## orthorhombic HfTa3V4 (Cmmm)
MACE-MPA-0 (machine-learned potential) results
volume: 16 Å³ per atom